DFT results

Q: What does r²SCAN ΔSCF give for an O atom (neighbours Ga at 1.81 Å (which has 4 O), Ga at 1.86 Å (5 O), In at 2.35 Å (6 O); 2.6 Å from the defect) at interstitial H (charge -1; as H on metal; nearest metals In at 1.8 Å, In at 1.9 Å, In at 2.7 Å, In at 3.0 Å and Zn at 3.2 Å) in non-crystalline In–Ga–Zn oxide with [In]:[Ga]:[Zn] = 3:2:1 (remark: not checked against measurements; a learned potential made the glass; usually not the lowest form at this charge; without the cell's charged background, about 0.2 eV higher per unit of positive charge)?
A: The E<sub>B</sub>(O 1s) − ⟨E<sub>B</sub>(O 1s, defect-free film)⟩ is -0.03 eV.